Simulation summary

[TASK] MoPbBa2O6 [C2/m] (remark: doubtful): hole effective mass (harmonic mean over directions) = 0.408 m0
[rev-vdW-DF2] sulfur [P21/c], under an applied pressure of 4 GPa (remark: doubtful): hole effective mass (harmonic mean over directions) = 1.136 m0